Crystal  System  Method  Remark  Franck–Condon shift dFC in charge state +4, from the geometry of charge state +3 [eV]  Huang–Rhys factor in charge state +4, starting from the geometry of charge state +3  1D effective phonon energy ħΩ, charge +4, +4/+3 CCD [meV]  Franck–Condon shift dFC in charge state +3, from the geometry of charge state +4 [eV]  Huang–Rhys factor in charge state +3, starting from the geometry of charge state +4  1D effective phonon energy ħΩ, charge +3, +4/+3 CCD [meV]
monoclinic hafnium(IV) oxide  Se replacing O, on the O site with 3 Hf neighbours at a mean 2.08 Å, net spin 0 μB at charge +4 and 1 μB at charge +3, in a metastable form at charge +4  hybrid DFT (HSE06)  it has rearranged away from the named sites; one charge is never the lowest (negative U); such values missed their lab check  1.87  38  46  1.85  72  23